Simulation summary

Crystal & Space group & Case & Theory & Remark & Result & measured \\
\hline
stannite-type Cu$_2$CdSnSe$_4$ & - & - & HSE06 & - & calculated bandgap 0.59 eV & band gap 0.89 eV (tetragonal) \\
hcp Li & P6$_3$/mmc & - & PET-OMat-S (machine-learned potential) & without LO-TO splitting & highest-frequency Γ mode without LO–TO splitting 323 cm^-1 & - \\
cubic LiPdSn$_2$ & Fm$\bar{3}$m & - & PBEsol & without LO-TO splitting & highest-frequency Γ mode without LO–TO splitting 275 cm^-1 & - \\
tetragonal SiGe$_2$C & P$\bar{4}$m2 & - & GFN1-xTB (tight binding) & - & lowest zone-center optical phonon frequency (negative if imaginary) 83.73 cm^-1 & - \\
tetragonal NbP & I4$_1$md & biaxially strained by +1% in the (001) plane & PET-MAD-S 1.6+D3(BJ) (machine-learned potential) & - & atomic volume 15.9 Å^3/atom & - \\
rhombohedral FeNiTi$_2$O$_6$ & R3 & - & PBE+U & - & net magnetization 0.60 μ_B/atom & - \\
hexagonal Fe$_2$SSe & P$\bar{6}$m2 & - & PBE & - & density of states N(E) averaged over approximately E$_F$ ± 0.2 eV 1.090 states/eV per atom & - \\
rhombohedral SnAl$_2$SiO$_6$ & R3 & - & vdW-DF-cx & - & electron effective mass 0.70 m0 & - \\
GeSb$_2$Se$_4$ & - & two-dimensional structure & rev-vdW-DF2 & - & heat of formation -0.20 eV/atom & - \\
orthorhombic VWCN & Pmn2$_1$ & - & PET-MAD-S 1.6 (machine-learned potential) & - & heat of formation -0.68 eV/atom & - \\
orthorhombic LaYAl$_2$O$_6$ & Imm2 & - & HSE06@PBE & - & calculated smallest direct gap 6.087 eV & - \\
MnP4 & I4/mmm & started as I4/mmm & r²SCAN & not the ground state & net magnetization 0.50 μ_B/atom & - \\
tetragonal Hf$_3$SnO$_8$ & P$\bar{4}$m2 & under 6 GPa pressure & PET-OMat-S (machine-learned potential) & - & atomic volume 11.1 Å^3/atom & - \\
tetragonal TiVO$_4$ & I4$_1$md & - & PBEsol & - & length of lattice vector a 6.443 Å; cell parameter along the c axis 5.803 Å; mass density 4.489 g/cm³; mean nearest-neighbor separation 1.855 Å & - \\
monoclinic Sn$_3$S$_2$Se$_4$ & C2/m & - & PBE0@PBE & - & calculated bandgap 1.92 eV & - \\
hexagonal SnReSe$_4$ & P$\bar{6}$m2 & - & rev-vdW-DF2 & - & atomic volume 23.0 Å^3/atom & - \\